DFT results

Calculations on adsorbed CHCHCCHCHO on Cu(111) with rev-vdW-DF2 yield a minimum bond length from adsorbed-species carbon to surface copper of 1.97 angstrom, a minimum bond length from adsorbed-species oxygen to surface copper of 1.98 angstrom, a longest C–C bond in the adsorbed species of 1.44 angstrom and an internal C-O bond length of the adsorbate of 1.27 angstrom.

With r2SCAN+rVV10, we obtain for SiMe4 adsorbed on bare Cu2O(111) (coverage 0.81 per nm², intact) a min. d(C–Cu), adsorbate C to surface Cu of 2.19 angstrom, a min. d(H–Cu), adsorbate H to surface Cu of 1.90 angstrom, a largest-magnitude change in Si-C bond length on adsorption (signed) of 0.027 angstrom and a largest-magnitude change in C-H bond length on adsorption (signed) of 0.024 angstrom.